cubic perovskite AgMgF₃
functional: LDA
bulk modulus B_0: 116 GPa

MgH4ZnO4 (P2/m)
functional: MACE-MPA-0+D3(BJ) (machine-learned potential)
bulk modulus B_0: 72 GPa

ordered Si₀.₈₇₅Ge₀.₁₂₅ (P4̄3m, no. 215)
functional: PET-OMat-S (machine-learned potential)
bulk modulus B_0: 84 GPa

Cu2GaAlO4 (P2/m)
functional: MACE-MPA-0 (machine-learned potential)
bulk modulus B_0: 148 GPa